Computed values

## initially unpassivated TiN(100) with chlorine adsorbed to an areal density of 2.8 atoms/nm², removal of one surface atom as TiCl(g), surface unit cell of 0.71 nm²
r2SCAN+rVV10 results
remark: not checked against measurements; an upper bound
removal energy (at the easiest site found, with any ligands taken from the surface): 7.67 eV

## initially clean Si(100)-p(2×2) with buckled dimers after adsorption of 8.5 Cl atoms per nm², removal of one surface atom as SiCl3(g), surface unit cell of 1.18 nm²
rev-vdW-DF2//r2SCAN+rVV10 results
remark: not checked against measurements; a rebuilt layer, which a real surface needn't reach; an upper bound
removal energy (at the easiest site found, with any ligands taken from the surface): 2.80 eV

## hydroxylated α-cristobalite SiO₂(101) (4.9 single silanols/nm²) after adsorption of 1.2 HCl/nm², removal of one surface atom as H2O(g), surface unit cell of 1.63 nm²
HSE06//r2SCAN+rVV10 results
remark: not checked against measurements; an upper bound
removal energy (at the easiest site found, with any ligands taken from the surface): 0.72 eV

## initially bare Al(111), after adsorbing 10.9 Cl per nm², removal of one surface atom as AlCl3(g), 0.83 nm² cell
rev-vdW-DF2//r2SCAN+rVV10 results
remark: not checked against measurements; a rebuilt layer, which a real surface needn't reach; an upper bound
removal energy (at the easiest site found, with any ligands taken from the surface): 1.25 eV

## rearranged bare (010)-oriented beta-Ga₂O₃ surface after adsorbing 14.6 × 10¹⁴ H atoms/cm², removal of one surface atom as H2O(g), surface unit cell of 1.37 nm²
RPBE//r2SCAN+rVV10 results
remark: not checked against measurements; a rebuilt layer, which a real surface needn't reach; an upper bound
removal energy (at the easiest site found, with any ligands taken from the surface): 0.16 eV

## initially clean Pt(110) after adsorption of 13.8 Cl atoms per nm², removal of one surface atom as PtCl4(g), surface unit cell of 0.87 nm²
r2SCAN+rVV10 results
remark: not checked against measurements; a rebuilt layer, which a real surface needn't reach; an upper bound; its electronic state is in doubt
removal energy (at the easiest site found, with any ligands taken from the surface): 2.89 eV

## initially clean Cu(110) after adsorption of 16.7 S atoms per nm², removal of one surface atom as Cu(g), surface unit cell of 0.72 nm²
rev-vdW-DF2//r2SCAN+rVV10 results
remark: not checked against measurements; a rebuilt layer, which a real surface needn't reach; an upper bound
removal energy (at the easiest site found, with any ligands taken from the surface): 3.89 eV

## rearranged model of amorphous Al₂O₃ with OH termination in which fluorine replaces 5.4 OH groups per square nanometer, removal of one surface atom as AlF3(g), surface unit cell of 1.11 nm²
rev-vdW-DF2//r2SCAN+rVV10 results
remark: not checked against measurements; a rebuilt layer, which a real surface needn't reach; an upper bound; one patch of a glass that a learned potential made
removal energy (at the easiest site found, with any ligands taken from the surface): 3.37 eV

## Si0.5Ge0.5(100)-(2×1), with one Cl on each dimer atom, after adsorbing 1.6 O per nm², removal of one surface atom as SiCl(g), 1.23 nm² cell
rev-vdW-DF2//r2SCAN+rVV10 results
remark: not checked against measurements; a rebuilt layer, which a real surface needn't reach; an upper bound; one random arrangement of the alloy
removal energy (at the easiest site found, with any ligands taken from the surface): 6.59 eV

## m-HfO₂(1̄11), clean before modification, with 6.9 O nm⁻² converted to 2 F each, removal of one surface atom as HfF4(g), surface unit cell of 1.31 nm²
r2SCAN+rVV10 results
remark: not checked against measurements; an upper bound
removal energy (at the easiest site found, with any ligands taken from the surface): 4.85 eV

## OH-covered m-ZrO₂(1̄11) with 4.5 nm⁻² bridge-bonded OH, after one-for-one F-for-OH exchange of 4.5 OH nm⁻², removal of one surface atom as ZrF4(g), surface unit cell of 1.33 nm²
r2SCAN+rVV10 results
remark: not checked against measurements; an upper bound
removal energy (at the easiest site found, with any ligands taken from the surface): 8.41 eV

## initially clean (101̄0) surface of AlN after 1.1 N per nm² have each been replaced by 3 Cl, removal of one surface atom as AlCl3(g), surface unit cell of 0.93 nm²
rev-vdW-DF2//r2SCAN+rVV10 results
remark: not checked against measurements; an upper bound
removal energy (at the easiest site found, with any ligands taken from the surface): 6.83 eV

## reconstructed fluorinated wurtzite ZnO(101̄0) surface bearing F, after replacement of 2.2 O atoms per nm² with 2 F each, removal of one surface atom as ZnF2(g), surface unit cell of 1.34 nm²
HSE06//r2SCAN+rVV10 results
remark: not checked against measurements; a rebuilt layer, which a real surface needn't reach; an upper bound
removal energy (at the easiest site found, with any ligands taken from the surface): 2.55 eV